Q: What does DFT-HSE06 give for tetragonal BaGaGeF (P4/nmm)?
A: The computed band gap is 0.00 eV.

Task: estimate the PET-OMAD-S (machine-learned potential) result for Al5PAs3Sb (Imm2) (remark: without LO-TO splitting).
Answer: highest zone-center phonon frequency 407 cm⁻¹